First-principles data

r2SCAN ΔSCF on r2SCAN+rVV10 geometries run on am-SiO2 with a surface OH concentration of 4.1 per nm², F atom (in F4W; bonded to W; one of 4 alike) of the adsorbed product of the step O-H* + O-WF5* → (O)2WF4* + HF (earlier: WF6 binds at O-H and loses F as HF), coverage 0.69 × 10¹⁴ cm⁻² (remark: not checked against measurements; one small patch, and a learned potential made the glass; the surface is metastable, as it has a lower form; the product may have lower forms) finished: core-level F 1s binding-energy shift (relative to F bonded to W in gaseous WF6) = -1.88 eV, initial-state part of the F 1s shift (relative to F bonded to W in gaseous WF6) = -0.83 eV, final-state (screening) part of the F 1s shift (relative to F bonded to W in gaseous WF6) = -1.05 eV
RPBE ΔSCF on r2SCAN+rVV10 geometries run on clean CoSi2(111) surface with Si–Co–Si trilayer termination, F atom (bonded to C; F-C 1.34 Å; one of 2 alike) of intact adsorbed hexafluorobutadiene, coverage 0.91 × 10¹⁴ cm⁻² (remark: not checked against measurements; at best metastable, as a reacted form is lower) finished: core-level F 1s binding-energy shift (relative to F bonded to C in gaseous C4F6, 1.35 Å from its heavy neighbour, after adding the adsorbate-free surface's work function) = -2.04 eV
PBEsol ΔSCF on r2SCAN+rVV10 geometries run on bare α-Al2O3(0001), F atom (bonded to Al of the surface) of reacted CF2 (split into CF (on Al and O) and F (on Al)), coverage 0.73 per nm² (remark: not checked against measurements; other products may be lower) finished: core-level F 1s binding-energy shift (relative to F bonded to C in gaseous CF2) = -5.83 eV
RPBE ΔSCF on r2SCAN+rVV10 geometries run on bare C54-TiSi2(001), F atom (bonded to C; one of 2 alike) of intact adsorbed CHF3, coverage 0.64 per nm² (remark: not checked against measurements; the thin slab distorts; the surface is metastable, as it has a lower form) finished: core-level F 1s binding-energy shift (relative to F bonded to C in gaseous CHF3, after adding the adsorbate-free surface's work function) = -1.36 eV
PBEsol ΔSCF on r2SCAN geometries run on ordered Hf0.5Zr0.5O2 (No. 7), F–vacancy defect pair (FO–VO), polar orthorhombic phase, Hf and Zr in alternate (001) planes, charge +1, on the O site with 2 Hf at 2.12 to 2.24 Å and 2 Zr at 2.15 to 2.26 Å and the O site with 2 Hf at 2.04 to 2.13 Å and 1 Zr at 2.17 Å, atom: F with 2 Hf at 2.15 to 2.28 Å, 1 Zr at 2.31 Å and 5 O at 2.49 to 2.71 Å, part of the defect (remark: such values missed their lab check, which had only other elements) finished: core-level F 1s binding-energy shift (relative to F on O's site at charge +1) = -0.06 eV
r2SCAN ΔSCF run on rutile TiO2, F–F defect pair (FO–FO), charge +2, atom: F with 3 Ti at 2.11 Å and 3 O at 2.54 to 2.74 Å, part of the defect (remark: such values missed their lab check, which had only other elements) finished: core-level F 1s binding-energy shift (relative to F on O's site at charge +1) = -0.03 eV, initial-state part of the F 1s shift (relative to F on O's site at charge +1) = -0.03 eV, final-state (screening) part of the F 1s shift (relative to F on O's site at charge +1) = 0.00 eV
r2SCAN ΔSCF on r2SCAN+rVV10 geometries run on bare Mo(110) slab, F atom (bonded to 3 Mo of the surface) of reacted SiF4 (split into F3Si (on Mo) and F (on Mo)), coverage 0.89 × 10¹⁴ cm⁻² (remark: not checked against measurements; other products may be lower) finished: core-level F 1s binding-energy shift (relative to F bonded to Si in gaseous SiF4, after adding the adsorbate-free surface's work function) = -5.29 eV, initial-state part of the F 1s shift (relative to F bonded to Si in gaseous SiF4, after adding the adsorbate-free surface's work function) = -0.44 eV, final-state (screening) part of the F 1s shift (relative to F bonded to Si in gaseous SiF4, after adding the adsorbate-free surface's work function) = -4.85 eV
r2SCAN ΔSCF on r2SCAN+rVV10 geometries run on bare W(110), F atom (in F5Mo; bonded to Mo, and to W of the surface; one of 4 alike) of the adsorbed product of the step MoF6 → MoF5* + F*, coverage 0.88 per nm² (remark: not checked against measurements; the product may have lower forms) finished: core-level F 1s binding-energy shift (relative to F bonded to Mo in gaseous MoF6, after adding the adsorbate-free surface's work function) = -4.16 eV, initial-state part of the F 1s shift (relative to F bonded to Mo in gaseous MoF6, after adding the adsorbate-free surface's work function) = -1.40 eV, final-state (screening) part of the F 1s shift (relative to F bonded to Mo in gaseous MoF6, after adding the adsorbate-free surface's work function) = -2.76 eV
RPBE ΔSCF on r2SCAN+rVV10 geometries run on bare, unpassivated (110) RuAl, F atom (bonded to Ta; F-Ta 1.88 Å) of intact adsorbed TaF5, coverage 1.00 × 10¹⁴ cm⁻² (remark: not checked against measurements; a charge-transfer final state, so the main line may lie higher) finished: core-level F 1s binding-energy shift (relative to F bonded to Ta in gaseous TaF5, 1.84 Å from its heavy neighbour, after adding the adsorbate-free surface's work function) = -4.61 eV
HSE06 ΔSCF on r2SCAN+rVV10 geometries run on bare monoclinic HfO2(-111), F atom (bonded to Mo; F-Mo 1.84 Å) of intact adsorbed MoF6, coverage 0.76 per nm² (remark: not checked against measurements; at best metastable, as a reacted form is lower; less sure, as electrons probably drifted into a level that the hole pulls down) finished: core-level F 1s binding-energy shift (relative to F bonded to Mo in gaseous MoF6) = -2.73 eV
r2SCAN ΔSCF on r2SCAN+rVV10 geometries run on am-InGaZnO4 with a surface OH concentration of 6.9 per nm², F atom (in ClF; bonded to Cl; accepting an H bond from O) of reacted ClF3 (split into ClF2O (with O from the slab, on In) and F (on In)), coverage 0.86 × 10¹⁴ cm⁻² (remark: not checked against measurements; one small patch, and a learned potential made the glass; the surface is metastable, as it has a lower form; other products may be lower; less sure, as electrons probably drifted into a level that the hole pulls down) finished: core-level F 1s binding-energy shift (relative to F bonded to Cl in gaseous ClF3, the mean over its unlike such atoms) = -3.87 eV, final-state (screening) part of the F 1s shift (relative to F bonded to Cl in gaseous ClF3, the mean over its unlike such atoms) = -2.05 eV
r2SCAN ΔSCF on r2SCAN+rVV10 geometries run on clean NiSi(010) slab (Miller indices referred to the Pnma cell with b shortest), F atom (in F5W; bonded to W; F-W 1.89 Å) of reacted WF6 (split into F5W (on Si) and F (on Si)), coverage 0.89 × 10¹⁴ cm⁻² (remark: not checked against measurements; the thin slab distorts; the surface is metastable, as it has a lower form; other products may be lower) finished: core-level F 1s binding-energy shift (relative to F bonded to W in gaseous WF6, after adding the adsorbate-free surface's work function) = -3.52 eV, initial-state part of the F 1s shift (relative to F bonded to W in gaseous WF6, after adding the adsorbate-free surface's work function) = -0.59 eV, final-state (screening) part of the F 1s shift (relative to F bonded to W in gaseous WF6, after adding the adsorbate-free surface's work function) = -2.93 eV
r2SCAN ΔSCF on r2SCAN+rVV10 geometries run on bare Ru(0001), F atom (bonded to 3 Ru of the surface) of reacted SF4 (split into F3S (on Ru) and F (on Ru)), coverage 0.99 per nm² (remark: not checked against measurements; other products may be lower) finished: core-level F 1s binding-energy shift (relative to F bonded to S in gaseous SF4, the mean over its unlike such atoms, after adding the adsorbate-free surface's work function) = -5.80 eV, initial-state part of the F 1s shift (relative to F bonded to S in gaseous SF4, the mean over its unlike such atoms, after adding the adsorbate-free surface's work function) = -1.68 eV, final-state (screening) part of the F 1s shift (relative to F bonded to S in gaseous SF4, the mean over its unlike such atoms, after adding the adsorbate-free surface's work function) = -4.12 eV
r2SCAN ΔSCF run on Si2N2O (No. 36), B–F defect pair (BSi–FO), charge 0, atom: F with 1 Si at 1.61 Å, part of the defect (remark: such values missed their lab check, which had only other elements) finished: core-level F 1s binding-energy shift (relative to F on O's site at charge +1) = -2.86 eV, initial-state part of the F 1s shift (relative to F on O's site at charge +1) = -3.13 eV, final-state (screening) part of the F 1s shift (relative to F on O's site at charge +1) = 0.27 eV
r2SCAN ΔSCF on r2SCAN+rVV10 geometries run on Cl/Si(100)-(2×1) (1 ML, one Cl per dimer atom), F atom (bonded to Si of the surface; F-surface Si 1.65 Å) of reacted NF3 (split into N (on Si) and 3 × F (on Si)), coverage 0.85 × 10¹⁴ cm⁻² (remark: not checked against measurements; other products may be lower) finished: core-level F 1s binding-energy shift (relative to F bonded to N in gaseous NF3) = -3.43 eV, initial-state part of the F 1s shift (relative to F bonded to N in gaseous NF3) = -0.80 eV, final-state (screening) part of the F 1s shift (relative to F bonded to N in gaseous NF3) = -2.63 eV
RPBE ΔSCF on r2SCAN+rVV10 geometries run on bare Rh(111) slab, F atom (bonded to Ta, and to Rh of the surface; one of 2 alike) of intact adsorbed TaF5, coverage 1.01 × 10¹⁴ cm⁻² (remark: not checked against measurements) finished: core-level F 1s binding-energy shift (relative to F bonded to Ta in gaseous TaF5, 1.84 Å from its heavy neighbour, after adding the adsorbate-free surface's work function) = -4.25 eV
r2SCAN ΔSCF on r2SCAN+rVV10 geometries run on p(2×2) asymmetric-dimer reconstruction of clean Ge(100), F atom (bonded to Ge of the surface; F-surface Ge 1.76 Å) of reacted XeF2 (split into Xe (with no bond to the surface) and 2 × F (on Ge)), coverage 0.78 × 10¹⁴ cm⁻² (remark: not checked against measurements; other products may be lower) finished: core-level F 1s binding-energy shift (relative to F bonded to Xe in gaseous XeF2) = -2.42 eV, initial-state part of the F 1s shift (relative to F bonded to Xe in gaseous XeF2) = -0.57 eV, final-state (screening) part of the F 1s shift (relative to F bonded to Xe in gaseous XeF2) = -1.85 eV
HSE06 ΔSCF on r2SCAN geometries run on monoclinic ZrO2 (P21/c), F on O's site next to a vacancy of Zr, charge -3, on the O site with 3 Zr at 2.05 to 2.16 Å, atom: F with 2 Zr at 2.08 to 2.18 Å and 2 O at 2.52 to 2.69 Å, part of the defect (remark: such values missed their lab check, which had only other elements) finished: core-level F 1s binding-energy shift (relative to F on O's site at charge +1) = -1.89 eV
HSE06 ΔSCF on r2SCAN+rVV10 geometries run on (0001) face of beta-Si3N4 bearing 6.0 NH2 and 6.0 NH species per square nanometre, F atom (bonded to Si of the surface; accepting an H bond from N) of reacted MoF6 (split into F5H2MoN (with NH2 from the slab, with no bond to the surface) and F (on Si)), coverage 0.67 × 10¹⁴ cm⁻² (remark: not checked against measurements; other products may be lower) finished: core-level F 1s binding-energy shift (relative to F bonded to Mo in gaseous MoF6) = -3.57 eV
PBEsol ΔSCF on r2SCAN geometries run on hexagonal GaN, As–F defect pair (AsN–FN), charge +2, atom: F with 4 Ga at 2.14 to 2.28 Å, part of the defect (remark: such values missed their lab check, which had only other elements) finished: core-level F 1s binding-energy shift (relative to F on N's site at charge +2) = -0.15 eV
RPBE ΔSCF on r2SCAN+rVV10 geometries run on O-covered Ir(111) (0.25 ML, fcc sites, 2×2), F atom (bonded to Ir of the surface; F-surface Ir 1.94 Å) of reacted NF3 (split into NO (with O from the slab, with no bond to the surface) and 3 × F (on Ir)), coverage 0.98 × 10¹⁴ cm⁻² (remark: not checked against measurements; other products may be lower) finished: core-level F 1s binding-energy shift (relative to F bonded to N in gaseous NF3, after adding the adsorbate-free surface's work function) = -7.18 eV
r2SCAN ΔSCF run on 4H-SiC, F atom occupying a C lattice site (FC), 4H polytype, charge +3, on the C site with 4 Si at 1.88 to 1.90 Å, atom: F with 4 Si at 1.88 to 2.33 Å, part of the defect (remark: such values missed their lab check, which had only other elements) finished: core-level F 1s binding-energy shift (relative to F on C's site at charge +1) = 0.82 eV, initial-state part of the F 1s shift (relative to F on C's site at charge +1) = 1.31 eV, final-state (screening) part of the F 1s shift (relative to F on C's site at charge +1) = -0.49 eV
PBEsol ΔSCF on r2SCAN+rVV10 geometries run on bare AlN(10-10), F atom (in F4W; bonded to W; F-W 1.87 Å) of reacted WF6 (split into F4W (on Al and N) and 2 × F (on Al)), coverage 1.08 per nm² (remark: not checked against measurements; other products may be lower) finished: core-level F 1s binding-energy shift (relative to F bonded to W in gaseous WF6) = -4.26 eV
RPBE ΔSCF on r2SCAN+rVV10 geometries run on bare NiAl(110), F atom (bonded to 2 Al of the surface) of reacted SF6 (split into F3S (on Ni) and 3 × F (on Al)), coverage 1.08 per nm² (remark: not checked against measurements; other products may be lower) finished: core-level F 1s binding-energy shift (relative to F bonded to S in gaseous SF6, after adding the adsorbate-free surface's work function) = -5.21 eV